| Crystal | System | Method | Remark | Result |
|---|---|---|---|---|
| 4H-silicon carbide | C-site F, on the quasi-cubic site of C, net spin 0 μB at charge +3 and 1 μB at charge +2, in a metastable form at charge +3 | r2SCAN + one-dimensional multiphonon theory with HSE06 coupling | one charge is never the lowest (negative U); the repulsion is overstated; such values missed their lab check badly, and real capture can be far faster | direct MPE hole capture cross section at room temperature (initial charge +2) 3.1e-20 cm² |
| m-hafnium oxide | Hf-site Re, net spin 3 μB at charge -2 and 2 μB at charge -3, in a metastable form at charge -3 | DD-r2SCAN + one-dimensional multiphonon theory with HSE06 coupling | one charge is never the lowest (negative U); the spin is unsure; depends on where the coupling is taken; such values missed their lab check badly, and real capture can be far faster | electron trapping cross-section at room temperature, direct multiphonon mechanism, trap charge -2 before capture 3.9e-20 cm² |